First-principles data

Calculations on the reaction O-H* + O-GaEt2* → (O)2GaEt* + C2H6 (later ligand exchange; following O-H* + GaEt3 → O-GaEt2* + C2H6; the grafted Ga is bonded to one O and one OH of the surface) on hydroxylated (0001) surface of wurtzite-type ZnO, bearing 5.6 bridging OH groups per square nanometre (1.08 nm² surface cell) with transition-state theory on rev-vdW-DF2//r2SCAN+rVV10 (remark: r2SCAN+rVV10 missed its lab check on barriers; may be largely strain; the polar slab has an unscreened field) yield a log10 k (k in s⁻¹) at 100 °C of -2.6, a log10 k (k in s⁻¹) at 200 °C of 0.6, a log10 k (k in s⁻¹) at 300 °C of 2.7 and a log10 k (k in s⁻¹) at 400 °C of 4.2.
With ωB97X-D3(BJ), we obtain for gaseous AlCl3(NHMe2)⁻ (doublet, anion of: trichloro(dimethylamine)aluminium) (remark: the ion is at best metastable) a smallest aluminum–chlorine internuclear separation (central atom to ligand) of 2.220 angstrom, a longest Al–Cl distance from the central atom to a ligand of 2.404 angstrom, a d(Al–N) of 2.096 angstrom, a smallest Cl–Al–Cl bond angle of 100 deg, a largest Cl–Al–Cl bond angle of 156 deg and a smallest Cl–Al–N valence angle of 81 deg.
With PBEsol ΔSCF on r2SCAN+rVV10 geometries, we obtain for a Cl atom (bonded to Si of the surface) of reacted Si(nPr)Cl3 (split into C3H7Cl2Si (on O) and Cl (on Si)) on dried amorphous SiO$_{2}$ surface with strained, exposed Si and a free OH density of 1.4 nm⁻² (at a coverage of 0.69/nm²) (remark: not checked against measurements; one small patch, and a learned potential made the glass; the surface is metastable, as it has a lower form; other products may be lower) a core-level Cl 2p3/2 binding-energy shift (relative to Cl bonded to Si in gaseous Si(nPr)Cl3) of -0.10 eV.
With r2SCAN+rVV10, we obtain for the band of the O-H stretch of hydrogen-bonded OH bonded to two Hf (one mode per cell) at the reacting site before the step O-H* + ZnEt2 → O-ZnEt* + C2H6 on hydroxyl-terminated monoclinic HfO$_{2}$($\bar{1}$11) with 2.3 terminal and 2.3 bridged OH per nm² (cell area 1.3 nm²) (remark: such values missed their lab check in r2SCAN+rVV10) a harmonic frequency of 3112 1/cm and a harmonic frequency with H replaced by D of 2271 1/cm.